Simulation summary

## ZrIBr (Cm, monoclinic), temperature: 300
Boltzmann equation in r2SCAN+rVV10 results
lattice thermal conductivity (κ$_{xx}$ + κ$_{yy}$ + κ$_{zz}$)/3 at 300 K (r2SCAN, BTE): 8.33 W/(m K)
smallest eigenvalue of the κ$_{L}$ tensor at 300 K (r2SCAN-BTE): 1.03 W/(m K)
κ$_{ph}$ anisotropy ratio (max/min, 300 K, r2SCAN-BTE): 12.94
⟨Γ/ω⟩ (phonon BTE, r2SCAN, 300 K): 0.73 %
fraction of the phonon thermal conductivity carried by interband tunneling at 300 K (r2SCAN BTE): 0.36 %

## Ga$_{2}$AuNaTe$_{4}$ (P1, triclinic)
r2SCAN+rVV10 results
atomic volume: 30.7 Å3/atom

## Si$_{3}$O$_{6}$S (Cm, monoclinic), non-spin-polarized
r2SCAN+rVV10 results
ρ: 2.08 g/cc
cohesive energy: 6.13 eV atom⁻¹

## CoNiSiP (Pmc21), spin-orbit: if heavy
anisotropic Eliashberg theory in r2SCAN results
anisotropic Migdal–Eliashberg critical temperature T$_{c}$ (r²SCAN, SOC-corrected where applicable): 0.0 K

## Mg$_{4}$P$_{6}$N$_{12}$Te (P1, triclinic)
r2SCAN results
K$_{0}$: 110 GPa

## Mo$_{2}$VCa$_{2}$Rb$_{3}$O$_{12}$ (Cc, monoclinic)
r2SCAN results
atomic volume: 17.2 Å3/atom

## Bi$_{2}$Al$_{4}$InSb$_{3}$ (R3m, rhombohedral), (11$\bar{2}$0) surface
r2SCAN+rVV10 results
surface energy σ: 0.63 J m-2

## ScMo2C2H (Imm2)
r2SCAN results
K$_{0}$: 170 GPa

## Y$_{2}$Sr$_{9}$O$_{12}$ (P$\bar{3}$m1, trigonal), gap: G0W0
G0W0 from r2SCAN results
computed minimum direct G0W0 band gap without excitonic effects: 5.82 eV

## TiScLi$_{2}$B$_{6}$ (P$\bar{6}$m2, hexagonal)
PBEsol with the coupling to phonons results
linear specific heat coefficient: 8.39 mJ/(mol K²)

## LaSeS (P21/c), start: HSE06
G0W0 from HSE06 (with r2SCAN's spin-orbit coupling added) results
lowest direct HSE06+G0W0 bandgap with SOC: 1.99 eV
minimum direct gap minus fundamental gap (G0W0 on HSE06, with spin-orbit coupling): 1.33 eV

## Ba3Al2Ge3 (P-62m)
vdW-DF3-opt2 results
atomic volume: 30.3 Å3/atom

## Rb$_{4}$Cs$_{14}$O$_{7}$ (P$\bar{3}$, trigonal), (12$\bar{3}$2) surface
r2SCAN results
surface energy σ: 0.11 J m-2

## SiP (P4$_{2}$/m, tetragonal), (120) surface
r2SCAN results
surface energy σ: 0.60 J m-2

## Ta$_{7}$ZrHgAg$_{7}$O$_{24}$ (R3, rhombohedral)
r2SCANh results
magnetic moment: 0.00 μB/atom

## CdNaBS$_{3}$ (Cc, monoclinic)
r2SCAN+rVV10 results
magnetic moment: 0.00 μB/atom

## spinel Cr$_{2}$MgO$_{4}$, temperature: 300
r2SCAN+U results
remark: without scattering by spins
lattice thermal conductivity along the most conductive direction at 300 K (BTE, r2SCAN+U): 58.20 W/(m K)
directionally averaged isotopically pure lattice thermal conductivity κ$_{lat}$ at 300 K from the Boltzmann transport equation with r²SCAN+U: 59.66 W/(m K)
κ$_{ph}$,a (300 K, r2SCAN+U BTE): 58.20 W/(m K)
κ$_{lat}$,b (300 K, BTE, r²SCAN+U): 58.20 W/(m K)
lattice thermal conductivity along the c axis at 300 K (BTE, r2SCAN+U): 58.20 W/(m K)

## SnTiHf$_{2}$C$_{2}$ (P6$_{3}$/mmc, hexagonal)
r2SCAN results
magnetic moment: 0.00 μB/atom

## DySF (P4/nmm, tetragonal)
r2SCAN+rVV10 with independent particles and HSE06's gap, where absorption reaches 1 per μm results
remark: 0.46 eV above the gap
photon energy at α = 1 × 10⁴ cm⁻¹: 2.61 eV

## Re$_{4}$AsS$_{8}$Br$_{2}$ (P$\bar{1}$, triclinic), (001) surface
r2SCAN+rVV10 results
surface energy σ: 0.17 J m-2

## Pd$_{2}$B (Pbcn, orthorhombic)
r2SCAN results
G: 49 GPa
Young's modulus (Y): 134 GPa

## Zr$_{2}$AlSc$_{2}$MgN$_{6}$ (C2/m, monoclinic), spin-orbit: if heavy
r2SCAN results
electrical resistivity due to phonon scattering at 300 K in the direction of highest conductivity (r²SCAN plus any spin-orbit coupling correction): 18.00 uOhm cm
ratio of worst-direction to best-direction resistivity in r2SCAN, after any SOC correction: 1.27
ρ$_{ph}$(77 K) from Ziman's formula (r2SCAN, with any SOC correction): 0.96 uOhm cm
phonon-limited temperature coefficient of resistivity α (300 K): 0.494 % per K
Drude relaxation time at 300 K (r2SCAN, with any spin-orbit correction): 15.2 fs
Drude plasma energy at the r2SCAN level, with any correction for the spin-orbit interaction: 3.95 eV

## Rh$_{3}$La$_{5}$ (P4/ncc, tetragonal)
r2SCAN results
magnetic moment: 0.00 μB/atom

## LiBiSe2 (P41212)
HSEsol results
computed lowest direct bandgap: 0.88 eV
ρ: 6.56 g/cc
energy above the convex hull of competing phases: 22 meV per atom